## 4H-tin disulfide
DFT (LDA) results
volume: 21.5 Å³ per atom

## N6Ta2Ti3V [Amm2]
PET-OMat-S (machine-learned potential) results
volume: 9.8 Å³ per atom

## Al2GaO6Sc [Cm]
SevenNet-0+D3(BJ) (machine-learned potential) results
formation energy: -2.87 eV per atom

## In2HfWO7 [Cm]
DFT (PBEsol) results
volume: 15.6 Å³ per atom

## Co6Zr7 [R-3m], cell parameters taken from Nb7Co6
DFT (PBEsol) results
density of states within about 0.4 eV of the Fermi level: 0.884 states/eV per atom

## ordered Ge0.5Si0.5O2 [C2], -0.8% (001) biaxial strain
DFT (LDA) results
remark: doubtful
hole mass (harmonic mean over directions): 3.617 m_e

## BeS2Zn [P3m1], +1.5% (0001) biaxial strain
DFT (PBE) results
energy relative to the unstrained cell: 3.661 meV/atom
mean in-plane stress, positive in tension: 2.367 GPa

## MgO2Sn [P2_1/m], -0.5% (001) biaxial strain
DFT (PBEsol) results
longest distance from Sn to its first shell of neighbours: 2.266 Å
strain normal to the (001) plane: 0.312 %